DFT results

BH3 on Cl-precovered Rh(211) (5.6 Cl/nm²), 1.07 nm² of surface per periodic cell by rev-vdW-DF2 (remark: this method missed its lab check on clean surfaces) → surface binding energy of the adsorbate, E_b (negative if bound) -1.94 eV, change in adsorption energy relative to the clean surface (positive = weaker binding) 0.80 eV